{"compound": "K2NaLaF6", "space_group": "P4/mcc, no. 124", "method": "vdW-DF-cx", "remark": "doubtful: it includes the strain energy of another functional's geometry", "energy relative to the I4/m order [meV/atom]": 52.43}